Calculated properties

| compound | space group | case | functional | result |
|---|---|---|---|---|
| Mg-Ni-In compound Mg3Ni2In2 | R-3m | - | optPBE-vdW | DOS near EF (about ±0.4 eV) 0.383 states/eV per atom |
| W-Rh compound WRh3 | P63/mmc | Sr-on-Rh substitution, doped with 16.7% strontium | r2SCAN meta-GGA | DOS near EF (about ±0.4 eV) 0.648 states/eV per atom |
| TiCo2NiSi5 | P3m1 | - | HSE06 hybrid DFT | DOS near EF (about ±0.4 eV) 0.291 states/eV per atom |
| MoN | P31c | - | MS1 | DOS near EF (about ±0.4 eV) 0.362 states/eV per atom |
| D022 NbAl3 | I4/mmm | - | optB88-vdW | DOS near EF (about ±0.4 eV) 0.178 states/eV per atom |
| Ti5Ru4Al | P4/mmm | neutral Al vacancy, 40-atom cell | r²SCAN+D3(BJ) | DOS near EF (about ±0.4 eV) 0.415 states/eV per atom |
| Ca-Au-Ga compound Ca4AuGa3 | Pmm2 | neutral vacant Ca site (next to 2 Au and 5 Ga), 32-atom simulation cell | GGA-PBEsol | DOS near EF (about ±0.4 eV) 0.646 states/eV per atom |
| Ca2Pt4ZnSi3 (calcium platinum zinc silicide) | P-4m2 | Ag-on-Pt substitution (site 2 of 3), substituted fraction x = 1/16 | optB88-vdW | DOS near EF (about ±0.4 eV) 0.488 states/eV per atom |
| GdCoC (gadolinium cobalt carbide) | P42/mmc | Y-on-Gd substitution, doped with 25% yttrium | HSE06 hybrid DFT | DOS near EF (about ±0.4 eV) 0.319 states/eV per atom; spin polarization P close to the Fermi level -32.68 %; total spin moment ms of the cell 28.66 Bohr magnetons; largest local magnetic moment (spin contribution) 6.978 Bohr magnetons |
| Sc-Au-Ga compound ScAuGa | P-62m | - | r²SCAN+SOC | DOS near EF (about ±0.4 eV) 0.288 states/eV per atom |
| Nb5Se4 (niobium selenide) | I4/m | Pt-on-Nb substitution (12-fold site), doped with 10% platinum | r²SCAN+D3(BJ)-ATM | DOS near EF (about ±0.4 eV) 0.491 states/eV per atom |
| SrCu7O12 (strontium copper oxide) | Im-3 | Zn-on-Cu substitution (4-fold site), substituted fraction x = 1/14 | r2SCAN meta-GGA | DOS near EF (about ±0.4 eV) 0.419 states/eV per atom |
| Sr2TiTaO6 (strontium titanium tantalum oxide) | Fm-3m | neutral N interstitial defect, 30-atom simulation cell | HSE06 hybrid DFT | DOS near EF (about ±0.4 eV) 0.245 states/eV per atom |
| Sc4BBrCl4 | C2/m | neutral vacant Sc site (next to 1 B and 5 Cl), 30-atom simulation cell | HSE06 hybrid DFT | DOS near EF (about ±0.4 eV) 0.208 states/eV per atom |
| Fe5Al8 | I-43m | - | SCAN+rVV10 | DOS near EF (about ±0.4 eV) 0.348 states/eV per atom; spin polarization P close to the Fermi level -32.18 %; largest local magnetic moment (spin contribution) 2.138 Bohr magnetons |
| CsCl-type TiRu | - | - | WC+SOC | DOS near EF (about ±0.4 eV) 0.306 states/eV per atom |